Crystal  Space group  System  experimental value  Functional  Remark  Result
cubic TiV2O4  Fd-3m  -  -  r²SCAN+U with independent particles and r²SCAN+U's gap  -  independent-particle electronic dielectric constant 7.11; optical absorption coefficient α at 589 nm 20.22 per μm; theoretical maximum solar cell efficiency for a film 50 nm thick 21.9 %
Hf4ZrN4  I4/m  -  -  Eliashberg theory (on r²SCAN's linear response, with PBEsol's spin-orbit correction)  -  Sommerfeld coefficient γ (r2SCAN, SOC-corrected where applicable) 15.11 mJ/(mol K²); anisotropic Eliashberg Tc with the r2SCAN functional (incl. SOC correction, if any) 8.0 K; electron-phonon coupling constant 0.74; r2SCAN-based isotropic Migdal–Eliashberg critical temperature corrected for spin-orbit interaction where applicable 7.0 K; r2SCAN Fermi-surface spread of the superconducting gap Δ_k, including any spin-orbit correction 51 %; clean-limit London penetration depth (r2SCAN, with any spin-orbit correction) 59 nm
Cu2SiSe3  Cc  -  density = 5.237 g/cm³ (β, monoclinic, X-ray density)  r2SCAN  -  mass per unit volume 5.25 g/cc; energy above the lowest-energy combination of other phases 19 meV per atom; E_coh 3.69 eV/atom
rhombohedral CdIn4As4Se  R3m  -  -  HSE06+D3  -  theoretical electronic band gap 0.58 eV
tetragonal BaLa2ZnO5  I4/mcm  -  -  r2SCAN  -  mass per unit volume 6.74 g/cc; energy above the lowest-energy combination of other phases -18 meV per atom; E_coh 5.90 eV/atom
tetragonal La4Ge2Bi  I-42d  -  -  r²SCAN, for the best-conducting or the mean polarisation  above a zero of ε1 at 0.52 eV that is too damped to count  lowest plasmon energy ħω_p (highest-conductivity or averaged polarization) 12.88 eV
orthorhombic Zr3AuS  Cmcm  temperature: 300  -  PBEsol  without scattering by electrons; metallic, and in good metals electrons carry most of the heat; the lattice part leaves out scattering by electrons, so may be too high  κ_L in the highest-conductivity direction (BTE, PBEsol, 300 K) 5.11 W m-1 K-1; average lattice thermal conductivity of the isotopically pure crystal at room temperature (BTE, PBEsol) 4.05 W m-1 K-1; a-axis lattice thermal conductivity at room temperature (BTE, PBEsol) 3.95 W m-1 K-1; κ_ph,b (300 K, PBEsol BTE) 2.43 W m-1 K-1; phonon contribution to the thermal conductivity along c at room temperature (Peierls–Boltzmann equation, GGA-PBEsol) 5.11 W m-1 K-1
milotaite (PdSbSe)  -  -  density = 8.09 g/cm³ (milotaite, calculated from X-ray cell)  LDA  -  mass per unit volume 8.30 g/cc; energy above the lowest-energy combination of other phases -73 meV per atom; D(E_F) 0.40 per eV per atom